Within DFT-PBEsol, ordered Ta$_{0.5}$Nb$_{0.5}$ [No. 11] is found to have a lowest q = 0 optical phonon frequency ν$_{opt}$ (minus sign if imaginary) of 91.91 cm⁻¹. Within DFT-PBEsol, PdNi$_2$ [No. 164] is found to have a lowest q = 0 optical phonon frequency ν$_{opt}$ (minus sign if imaginary) of 98.91 cm⁻¹. ordered Ta$_{0.25}$Nb$_{0.75}$ [No. 225] was studied in PET-MAD-S 1.6 (machine-learned potential), where its lowest q = 0 optical phonon frequency ν$_{opt}$ (minus sign if imaginary) equals 111.2 cm⁻¹. Within SevenNet-0 (machine-learned potential), ordered Ta$_{0.25}$Nb$_{0.75}$N [No. 44] is found to have a lowest q = 0 optical phonon frequency ν$_{opt}$ (minus sign if imaginary) of 80.44 cm⁻¹.